La2Pd6SnB (R-3m, no. 166) / r2SCAN meta-GGA / reflectance (450 nm) 42 % / reflectance (550 nm) 49 % / reflectance (633 nm) 47 % / reflectance (650 nm) 48 %
cobalt disilicide (CoSi2) (Cmce, no. 64) / r2SCAN meta-GGA / formation energy -0.34 eV/atom; vs measured: CoSi2 (Fm-3m): formation enthalpy -100 kJ/mol
Cs2TlAg2Br7 (I4/mmm) / r²SCAN+rVV10 / absorption of a small sphere in water (400 to 700 nm) 8.4 μm²/μm³ / absorption of a small sphere in water (700 to 1350 nm) 27 μm²/μm³
Zr4ZnC2 (Cmcm, no. 63) / r2SCAN meta-GGA / electrons per atom (filled shells, Zr 4d) 3.0 / band centre from the Fermi level (filled shells, Zr 4d) -2.05 eV / electrons per atom (filled shells, Zn 3d) 9.9 / band centre from the Fermi level (filled shells, Zn 3d) -7.17 eV / electrons per atom (filled shells, C 2p) 3.3 / band centre from the Fermi level (filled shells, C 2p) -2.81 eV
Mg2PSe (Cm) / r2SCAN meta-GGA / hole mass (along b) 0.36 m_e / hole mass (along a) 8.9 m_e
SrAuZn2Al (I4mm, no. 107) / r2SCAN meta-GGA / reflectance (450 nm) 68 % / reflectance (550 nm) 72 % / reflectance (633 nm) 76 % / reflectance (650 nm) 75 %
C14H20N6NiS4 (P-1, no. 2) / r²SCAN+rVV10 shifted to the HSE06 gap / theoretical onset above band gap 0.29 eV / onset of direct absorption at 10 per μm 2.52 eV / direct absorption at 589 nm 0.00 per μm / efficiency of an ideal solar cell 0.5 μm thick by direct absorption 10.7 %
TmRu4B4 (I41/acd, no. 142) / r2SCAN meta-GGA / interband ε2 (3 eV) 18 / interband ε2 (5 eV) 8.5
K2PbIn2O6 (C2/m) / r²SCAN shifted to the HSE06 gap / refractive index at long wavelengths 1.89 / electronic permittivity 3.56 / refractive index at 589 nm 1.94 / birefringence at long wavelengths 0.116 / birefringence at 589 nm 0.128 / Abbe number 20
dirubidium tetrachlorochromate (Rb2CrCl4) (I4/mmm, no. 139) / r²SCAN+U+rVV10 / plasma frequency 1.57 eV / rms Fermi velocity 5.07 ×10⁵ m/s / resistivity times mean free path 106 ×10⁻¹⁶ Ω m² / lowest plasma frequency 0.17 eV / highest plasma frequency 1.91 eV / resistivity times mean free path along best axis 70.9 ×10⁻¹⁶ Ω m²
BiIn2SnTe4 (P2/m, no. 10) / r²SCAN+rVV10 / volume 31.5 Å³/atom
IrPSe (Pmn21, no. 31) / r2SCAN meta-GGA / field gradient Vzz (P) 10.4 ×10²¹ V/m² / field gradient's asymmetry (P) 0.05 / field gradient Vzz (Se) 15.9 ×10²¹ V/m² / field gradient's asymmetry (Se) 0.94